DFT results

Formula & Symmetry & Case & Method & Local magnetic moment on Ta in the transition state [μ_B] \\
\hline
cubic Ir-Al compound IrAl & Pm-3m & vacancy-mediated migration of tantalum, on the Ir sublattice, in a pair with one Ir vacancy & optB86b-vdW on r2SCAN geometries & 0 \\